DFT results

## isolated Al adatom on free-standing 1H-phase monolayer MoS₂ with one S vacancy in the top surface, strained biaxially by +6% (tensile)
HSE06+rVV10 on r²SCAN+rVV10 geometries results
remark: not checked against measurements; from below, a trap on the path costs more to leave; assumes that the spin changes freely
barrier to pass through the sheet from where it lands (from above): 1.47 eV
barrier to pass through the sheet from where it lands (from below): 0.45 eV

## amorphous InGaZnO4 (cooled at 3 K/ps), In atom (bonded to 4 O and 1 H; to 6 O without the defect; 2.03 Å from the defect) at an O vacancy holding one H (charge -1; as H on metal; the missing O was bonded to 2 In and 1 Zn; nearest metals Zn at 1.4 Å, Ga at 1.5 Å, In at 2.4 Å, Zn at 2.9 Å and Zn at 3.5 Å)
LAK on r²SCAN geometries results
remark: such values missed their lab check, which had only other elements; a learned potential made the glass; metals trap two of the electrons, and in HSE06 such forms are almost never as stable as charge +1
quadrupole coupling C_Q of ¹¹⁵In: -150 MHz

## clean Rh(111), Cl atom (bonded to Nb) of intact adsorbed NbCl5, 1.01 nm⁻² coverage
r²SCAN ΔSCF on r²SCAN+rVV10 geometries results
remark: its lab check passed, but had no case like this; at best metastable, as a reacted form is lower; a charge-transfer final state, so the main line may lie higher
core-level Cl 2p3/2 binding energy (from the Fermi level, calibrated to one measured line): 197.47 eV

## gas-phase reaction TiPhCl3 → TiCl3 + Ph
a collision-limit estimate on CCSD(T)//PBE0-D3(BJ) results
remark: not checked against measurements
log10 of an upper bound on the high-pressure rate constant in s⁻¹ (200 °C): -11.0
log10 of an upper bound on the high-pressure rate constant in s⁻¹ (300 °C): -5.8
log10 of an upper bound on the high-pressure rate constant in s⁻¹ (400 °C): -2.1

## a-SiBCN containing 8 at.% H (Si₂₈B₂₄N₅₄C₈H₁₀ cell), reaction B-N + HF → B-F + H-N of one molecule with one B-N bond, at one 1.45 Å bond picked for a low transition state and for a low product, with the attacked B bonded to 3 N, and the leaving N to 1 H and 2 B at angles of 104° and 118° to the bond
PBE0-D3(BJ) on r²SCAN+rVV10 geometries results
remark: the glass is a bond-switching model; this glass's gap and easiest reactions may be those of defects; the highest of 2 saddles; the attacked bond doesn't fully break
calculated gap of the cell at Γ (at the transition state): 4.10 eV

## CH₃C(C)CHC* → CH₂C(C)CHC* + H* on Ru(0001)
harmonic transition-state theory on RPBE//rev-vdW-DF2 results
log10 of the forward rate constant in s⁻¹ (200 °C): 3.5
log10 of the forward rate constant in s⁻¹ (300 °C): 5.1
log10 of the forward rate constant in s⁻¹ (400 °C): 6.2
log10 of the backward rate constant in s⁻¹ (300 °C, per site at unit coverages): 6.1

## dissociation step c-CH(O)CHCHCHCH(ad) → c-C5H5(ad) + O(ad) on tungsten (110)
RPBE//rev-vdW-DF2 results
remark: not checked against measurements
reaction energy (each species adsorbed separately): -1.52 eV

## the gas-phase ion-pair formation e⁻ + MgCl(NMe2) → MgCl⁺ + NMe2⁻ + e⁻
ωB97M-V//ωB97X-D3(BJ) results
remark: not checked against measurements
thermochemical threshold energy at 0 K: 10.04 eV